{"formula": "B4P3N", "sg": "P-43m", "xc": "GGA-PBE", "remark": "doubtful", "average high-frequency dielectric constant": 9.081, "static refractive index n(0) averaged over directions": 3.014}
{"formula": "Mg2Zn3O5", "sg": "Imm2", "case": "+3% (010) biaxial strain", "xc": "r²SCAN", "distance from magnesium to the furthest atom in its first coordination sphere [angstrom]": 1.998, "strain along the (010) plane normal [%]": -2.396}
{"formula": "TiMoCo6", "sg": "P-6m2", "case": "+1.2% (0001) biaxial strain", "xc": "MACE-MPA-0 (machine-learned potential)", "average volume per atom [Å³ per atom]": 11.8}
{"formula": "In4GaSb5", "sg": "R3m", "case": "at p = 6 GPa", "xc": "GGA-PBE", "volume strain εV [%]": -11.23}
{"formula": "Zr2TiGeO8", "sg": "Cm", "xc": "r²SCAN", "average volume per atom [Å³ per atom]": 13.1}
{"formula": "K2PbIF6", "sg": "Fm-3m", "xc": "PET-MAD-S 1.6 (machine-learned potential)", "average volume per atom [Å³ per atom]": 24.5}
{"formula": "FeCoPtNi", "sg": "Pmmm", "xc": "GGA-PBEsol", "average volume per atom [Å³ per atom]": 12.0}
{"formula": "W3MoS4Te4", "sg": "Pm", "case": "+1% [010] uniaxial strain", "xc": "PBE+D3(BJ)", "average volume per atom [Å³ per atom]": 21.4}
{"formula": "CdS", "sg": "P6_3mc", "xc": "r²SCAN", "theoretical band gap [eV]": 1.46, "expt.": "CdS (cubic, F-43m): band gap = 2.48 eV"}
{"formula": "HfTiSi2", "sg": "Pmc2_1", "case": "-2.4% [100] uniaxial strain", "xc": "LDA (VWN)", "average DOS within approximately ±0.2 eV of the Fermi level [states/eV per atom]": 0.307}
{"formula": "Lu2ScGa9", "sg": "P-3m1", "xc": "GGA-PBE", "average volume per atom [Å³ per atom]": 18.4}
{"formula": "CoTe", "sg": "P6_3/mmc", "xc": "GGA-PBEsol", "average volume per atom [Å³ per atom]": 16.7}
{"formula": "Si2N2O", "sg": "Cmc2_1", "case": "+1.2% (010) biaxial strain", "xc": "mBJ", "theoretical smallest valence-to-conduction band gap at the same k-point [eV]": 6.557}
{"formula": "MgGeN2", "sg": "P3m1", "case": "+0.8% (0001) biaxial strain", "xc": "GGA-PBEsol", "strain along the (0001) plane normal [%]": -0.389}
{"formula": "YAlN2", "sg": "P-6m2", "xc": "GGA-PBE", "hole effective mass mh* harmonically averaged over directions [m_0]": 0.165, "arithmetic mean of the Voigt and Reuss shear moduli [GPa]": 51.54, "VRH Young's modulus [GPa]": 138.1, "stiffness matrix element C11 [GPa]": 189.5, "stiffness matrix element C12 [GPa]": 157.9}
{"formula": "MgZnTe2", "sg": "P3m1", "xc": "HSE06@PBE", "theoretical smallest valence-to-conduction band gap at the same k-point [eV]": 2.270}
{"formula": "TiS2", "sg": "P-3m1", "case": "+2.4% uniaxial strain along [1-100]", "xc": "r2SCAN+rVV10", "energy difference ΔE with respect to the unstrained lattice [meV/atom]": 4.883, "longitudinal stress in uniaxial tension (+) or compression (−) [GPa]": 3.378}
{"formula": "CdBr2", "case": "two-dimensional (2D) nanosheet, strained +0.75% along both in-plane axes", "xc": "PET-OMat-S (machine-learned potential)", "remark": "without LO-TO splitting", "highest optical phonon frequency at Γ [cm⁻¹]": 164}
{"formula": "Li2RhAlO4", "sg": "P-3m1", "xc": "GGA-PBEsol", "theoretical band gap [eV]": 1.22}
{"formula": "NaLaHfSnO6", "sg": "I-4", "case": "+0.8% [110] uniaxial strain", "xc": "MS2", "electron band mass [m_0]": 0.61}
{"formula": "PdCo", "sg": "P-3m1", "case": "-2% (0001) biaxial strain", "xc": "SevenNet-0 (machine-learned potential)", "remark": "not the ground state", "energy difference ΔE with respect to the unstrained lattice [meV/atom]": 12.32, "average in-plane stress (tensile positive) [GPa]": -7.670}
{"formula": "Ba2HfPbO6", "sg": "P4/mmm", "xc": "GGA-PBEsol", "average volume per atom [Å³ per atom]": 14.9}
{"formula": "TaW2MoN4", "sg": "P3m1", "case": "+2.4% (0001) biaxial strain", "xc": "GGA-PBEsol", "unit-cell parameter a [angstrom]": 3.040, "c-axis lattice parameter [angstrom]": 12.22, "theoretical density [g cm⁻³]": 11.90, "average distance from each atom to its closest neighbor [angstrom]": 1.967, "shortest W nearest-neighbour distance [angstrom]": 1.950, "distance from tungsten to the furthest atom in its first coordination sphere [angstrom]": 2.088}
{"formula": "6H-SiC", "case": "initial structure: P63mc, variant 2", "xc": "HSE06@PBE", "theoretical band gap [eV]": 2.93, "expt.": "band gap = 3.0 eV (6H, 300 K, indirect)"}
{"formula": "Ba2NdPaO6", "sg": "Fm-3m", "xc": "MACE-MPA-0 (machine-learned potential)", "bulk modulus K [GPa]": 114}
{"formula": "In2GaYN4", "sg": "Pm", "case": "+1% uniaxial strain along [001]", "xc": "HSE06@PBE", "theoretical band gap [eV]": 1.61}
{"formula": "BaCaAu2Si2", "sg": "Pmm2", "xc": "GGA-PBEsol", "unit-cell parameter a [angstrom]": 4.268, "cell length b [angstrom]": 4.591, "c-axis lattice parameter [angstrom]": 7.452, "theoretical density [g cm⁻³]": 7.137, "average distance from each atom to its closest neighbor [angstrom]": 2.735}
{"formula": "TaCo", "sg": "Pm-3m", "xc": "LDA", "remark": "not the ground state", "average DOS within approximately ±0.2 eV of the Fermi level [states/eV per atom]": 1.461, "Fermi-surface average of vF [10⁵ m/s]": 3.730, "largest single-site spin moment (m_max) [μ_B]": 0.000}
{"formula": "Ru3Co", "sg": "Imm2", "case": "-3% [010] uniaxial strain", "xc": "LDA", "net magnetic moment μ [μB/atom]": 0.09}
{"formula": "monoclinic NaOH", "case": "+1% (001) biaxial strain", "xc": "GGA-PBEsol", "unit-cell parameter a [angstrom]": 3.441, "cell length b [angstrom]": 3.404, "c-axis lattice parameter [angstrom]": 5.640, "theoretical density [g cm⁻³]": 2.108, "average distance from each atom to its closest neighbor [angstrom]": 1.416, "shortest H nearest-neighbour distance [angstrom]": 0.978, "expt.": "unstrained NaOH (Cmcm): density = 2.03 g/cm³"}
{"formula": "MgSO4", "sg": "Cmcm", "case": "+0.8% uniaxial strain along [010]", "xc": "GGA-PBEsol", "energy difference ΔE with respect to the unstrained lattice [meV/atom]": 0.153, "longitudinal stress in uniaxial tension (+) or compression (−) [GPa]": 0.933}
{"formula": "Ca5Fe17Ge8", "sg": "Amm2", "xc": "GGA-PBE", "theoretical E_CBM − E_VBM over the mesh k-points only (may exceed the true Eg, taken as 0 if below 0.1 eV) [eV]": 0.00}